DFT results

Formula  Symmetry  System  Functional  Remark  Substitution energy E_sub [eV]
W2TiSi2C5  P3m1  Ga_Si (site 2 of 2), sublattice concentration 1/8  MACE-MPA-0 (machine-learned potential)  -  1.28
Ag2BiO3  Pnn2  Hg substituting for Ag (3-fold site), 1 in 8  PBEsol+D3(BJ)  doubtful: it includes the strain energy of another functional's geometry  -0.02
lithium cerium nitride Li2CeN2  P-3m1  O_N, sublattice concentration 1/12  DFT (PBEsol)  -  -3.07
HfNi2Si2  I4/mmm  Mn substituting for Ni, 1 in 10  DFT (PBEsol)  -  0.75
BaSiP2O8  C2/m  S_O (4-fold site), sublattice concentration 1/24  vdW-DF-cx  doubtful: it includes the strain energy of another functional's geometry  3.32
ZnGeSn2O6  R3  Bi_Ge, sublattice concentration 1/4  DFT (PBEsol)  -  0.47
Sb2AsS2  C2/m  In_Sb (3-fold site), sublattice concentration 1/12  r2SCAN+D3(BJ)  -  0.15
chalcopyrite AgGaS2  -  Ge_Ag, sublattice concentration 1/8  HSE06 hybrid DFT  doubtful: it includes the strain energy of another functional's geometry  2.69
barium gold gallium germanide Ba2Au3Ga4Ge  C222  Cd_Ga (site 2 of 3), sublattice concentration 1/12  r2SCAN meta-GGA  -  0.23
Hf3Zr2S4Se6  -  Bi_Hf (next to 6 Se) in a sheet, sublattice concentration 1/6  PET-OMat-S (machine-learned potential)  -  3.80
CuIn5S4Se4  P-42m  Sb_Se, sublattice concentration 1/8  optB88-vdW  doubtful: it includes the strain energy of another functional's geometry  1.52
In2Al3As3Sb2  Imm2  Sn_Sb (next to 4 Al), sublattice concentration 1/10  DFT (PBEsol)  -  1.20